Computed values

[DFT-PBEsol] CdZn4S4Se [I-4]: formation energy = -0.76 eV per atom
[DFT (r2SCAN)] Al4AuPd [P4/mmm]: formation energy = -0.57 eV per atom
[vdW-DF-C09] BiTi2Sb [P2_1] (remark: doubtful: it includes the strain energy of another functional's geometry): formation energy = -0.34 eV per atom
[hybrid DFT (HSE06)] GaCu3CdMg [P6_3mc] (remark: doubtful: it includes the strain energy of another functional's geometry): formation energy = -0.19 eV per atom
[hybrid DFT (HSE06)] In2Cu3Pd4 [C2/m]: formation energy = -0.47 eV per atom
[SevenNet-0 (machine-learned potential)] GaAlCo12Ta2 [I4/mmm]: formation energy = -0.22 eV per atom
[rev-vdW-DF2] CrZrB [P4/nmm] (remark: doubtful: it includes the strain energy of another functional's geometry): formation energy = -0.47 eV per atom
[DFT (r2SCAN)] InPd2Tm2 [P4/mbm]: formation energy = -0.89 eV per atom
[WC] ordered Cd0.8Hg0.2S [Imm2]: formation energy = -0.59 eV per atom
[DFT (LDA)] PtSnHfSe6 [Cm] (remark: doubtful: it includes the strain energy of another functional's geometry): formation energy = -0.65 eV per atom
[DFT (LDA)] Sn3Ti2Se10 [C2/m], nanosheet, 1L nanosheet (remark: doubtful: it includes the strain energy of another functional's geometry): formation energy = -0.54 eV per atom
[PET-OMat-S (machine-learned potential)] BaZnSe2 [P42/m]: formation energy = -1.29 eV per atom
[r2SCAN+SOC] CuAuTiHf [P4mm] (remark: doubtful: it includes the strain energy of another functional's geometry): formation energy = -0.37 eV per atom
[DFT-PBEsol] AlInCu2Te4 [I-4]: formation energy = -0.25 eV per atom
[DFT (r2SCAN)] Pt3S2Te3Se, nanosheet: formation energy = -0.39 eV per atom
[DFT-PBEsol] SrAgIn2 [R-3m]: formation energy = -0.31 eV per atom
[DFT (LDA)] WTa2Ge3Si3 [C2] (remark: doubtful: it includes the strain energy of another functional's geometry): formation energy = -0.31 eV per atom
[MACE-MPA-0 (machine-learned potential)] CrWCN [P3m1]: formation energy = -0.14 eV per atom
[DFT-PBEsol] PuCaO4 [R-3m]: formation energy = -2.92 eV per atom
[SevenNet-0 (machine-learned potential)] In3Rh2La3 [P-62m]: formation energy = -0.70 eV per atom
[PET-OMat-S (machine-learned potential)] NiNbTi [Ima2]: formation energy = -0.23 eV per atom
[r2SCAN+rVV10] MnTe2S6 [C2/m], sheet, 1 layer: formation energy = -0.20 eV per atom
[DFT (r2SCAN)] Ru2SrGe2 [Fddd]: formation energy = -0.55 eV per atom
[hybrid DFT (HSE06)] Pt4Ca3Si2 [C2/m] (remark: doubtful: it includes the strain energy of another functional's geometry): formation energy = -1.00 eV per atom
[r2SCAN-L] InCuCa [P-62m] (remark: doubtful: it includes the strain energy of another functional's geometry): formation energy = -0.32 eV per atom
[r2SCAN+D3(BJ)] ordered MoS1.2Se0.8 [Cm]: formation energy = -0.94 eV per atom
[DFT-PBEsol] La2Fe2Al2C [C2/m]: formation energy = -0.30 eV per atom
[PET-MAD-S 1.6 (machine-learned potential)] BiSnAuPd [P3m1]: formation energy = -0.22 eV per atom
[hybrid DFT (HSE06)] HfZr6N7 [I4/mmm]: formation energy = -1.84 eV per atom
[TM] IrLaSbO [P4/nmm] (remark: doubtful: it includes the strain energy of another functional's geometry): formation energy = -1.81 eV per atom
[DFT-PBEsol] Li2MgCoF6 [R3]: formation energy = -2.71 eV per atom
[PET-MAD-S 1.6 (machine-learned potential)] HfZrPdS6 [P1]: formation energy = -1.23 eV per atom